With G0W0@ωB97X-D3(BJ)//ωB97X-D3(BJ), we obtain for gaseous Cu(hfac)2 (name: bis(hexafluoroacetylacetonato)copper) (remark: not checked against measurements) a negative of the energy of occupied level 49 relative to vacuum, counted from the highest, degenerate levels grouped of 26.0 eV, a negative of the energy of occupied level 50 relative to vacuum, counted from the highest, degenerate levels grouped of 33.2 eV and a negative of the energy of occupied level 51 relative to vacuum, counted from the highest, degenerate levels grouped of 38.6 eV.